DFT results

Task: estimate the AM05 result for rhombohedral NaTaN2 (R-3m).
Answer: computed band gap 1.2 eV

Q: What does PBE+D3(BJ) give for trigonal Al4Se3S (P3m1) (ε_biax = -1.5% in the (0001) plane)?
A: The strain normal to the (0001) plane is 0.788 %.

Task: estimate the PBEsol result for monoclinic Ti3VO8 (C2/m) (ε_biax = -0.75% in the (100) plane).
Answer: lattice constant a 9.247 Å, lattice constant b 5.783 Å, lattice constant c 4.543 Å, density 4.409 g/cm³, mean distance to the nearest neighbour 1.917 Å and shortest distance from Ti to its first shell of neighbours 1.924 Å

Task: estimate the PBE result for trigonal Pb3Si5 (P3m1).
Answer: volume 27 Å³ per atom